DFT results

Calculations on AsTe [P1̄, triclinic] with r2SCAN+rVV10 yield an opaque-surface solar absorptance α_sol of 59 %, a daylight transmittance of a 10 nm film of 30 %, a spectral extent of optical hyperbolicity of 0.00 eV and a mean imaginary part of the interband dielectric function from 800 to 2500 nm of 5.7. Calculations on lithium tetrafluoroantimonate (LiSbF₄) [P2₁3, cubic] with DFT (r2SCAN) yield an energy offset between the first and second valence bands of 0.00 eV. Calculations on C₈H₄N₁₆O₂ [P2₁/c, monoclinic] with r2SCAN+rVV10 yield a carbon 2p occupation number per atom of 2.1, a barycentre of the filled part of the C 2p band referenced to the valence band edge E_v of -6.49 eV, a hydrogen 1s occupation number per atom of 0.6, a barycentre of the filled part of the H 1s band referenced to the valence band edge E_v of -7.27 eV, an oxygen 2p occupation number per atom of 3.8 and a barycentre of the filled part of the O 2p band referenced to the valence band edge E_v of -6.28 eV. With DFT (r2SCAN), we obtain for H₆K₂RbRh [Fm3̄m, cubic] a shortest Rh–H bond length of 1.66 Å, a shortest Rb–H bond length of 2.60 Å and a shortest K–H bond length of 3.05 Å. Calculations on BF₄Ga [Pnma, orthorhombic] with DFT (r2SCAN) yield a formation energy per atom of -2.6 eV atom⁻¹. With r2SCAN+U+rVV10, we obtain for Br₉Ge₂MnRb₃ [P3̄m1, trigonal] a density of states effective mass for electrons of 0.31 m_0, a conduction-band effective DOS at 300 K of 4.4e+18 cm^-3, an energy distance to the next-lowest conduction band with the same spin orientation of 0.32 eV, a m_h* of 1.3 m_0, a hole density-of-states effective mass of 3.7 m_0 and a N_v at 300 K of 1.8e+20 cm^-3. With r2SCAN+rVV10, we obtain for K2CrS3 [C2/c] a site-resolved magnetic moment (Cr) of 1.96 Bohr magnetons. Calculations on AsKS₅Sn [Pbam, orthorhombic] with r2SCAN+rVV10 yield an energy above the convex hull of 1 meV/atom, a cohesion energy of 3.46 eV atom⁻¹, a D_calc of 3.13 g/cm3 and a DFT+SOC formation energy of -0.605 eV atom⁻¹.